First-principles data

* Ba2HfO4 (space group I4/mmm, No. 139): GGA-PBEsol bulk modulus 121 GPa